First-principles data

With DFT (PBEsol), we obtain for the band of the C-H stretch of CH bonded to two C and Hf (5 modes per cell) at the reacting site before the step O-H* + O-Hf(C5H5)(NMe2)2* → (O)2Hf(C5H5)(NMe2)* + HNMe2 (earlier: HfCp(NMe2)3 binds at O-H and loses NMe2 as HNMe2) on amorphous SiO2 with 4.1 OH per nm² (1.5 nm² cell) (remark: one small patch, and a learned potential made the glass) a bond length averaged over the stretching bonds of 1.091 Å.
With r2SCAN+rVV10, we obtain for the band of the antisymmetric Ge-H stretch of GeH3 bonded to Ge (2 modes per cell) at the reacting site after the step GeH4(g) → GeH3* + H* (at the two atoms of one dimer (bare Ge and bare Ge)) on otherwise H-passivated Si(001)-(2×1) surface (A_cell = 2.4 nm²) (remark: the product may have lower forms) a bond length averaged over the stretching bonds of 1.529 Å and a Cartesian harmonic force constant k coupling the two atoms along their bond of 15.8 eV/Å².
With r2SCAN+rVV10, we obtain for the band of the symmetric N-H stretch of NH2 bonded to Mo (one mode per cell) at the reacting site after the step N-MoF5* + NH3 → N-MoF4(NH2)* + HF (earlier: MoF6 binds at N-H and loses F as HF; one surface proton had also moved) on β-Si3N4(0001) with 6.0 NH2 and 6.0 NH per nm² (1.5 nm² cell) (remark: the product may have lower forms) a bond length averaged over the stretching bonds of 1.012 Å and a Cartesian harmonic force constant k coupling the two atoms along their bond of 42.3 eV/Å².
With r2SCAN+rVV10, we obtain for the band of the antisymmetric Si-H stretch of SiH3 bonded to Ge (one mode per cell) at the reacting site before the step SiH3* → SiH* + H2(g) (at two bonded surface atoms (Ge-SiH3 and Ge-H)) on otherwise hydrogen-covered germanium (110) face (A_cell = 1.4 nm²) a bond length averaged over the stretching bonds of 1.486 Å and a Cartesian harmonic force constant k coupling the two atoms along their bond of 16.6 eV/Å².